First-principles data

With vdW-DF-cx, we obtain for WMoN$_2$ (C2/m, no. 12) (remark: doubtful: it includes the strain energy of another functional's geometry) a formation energy of -0.73 eV/atom.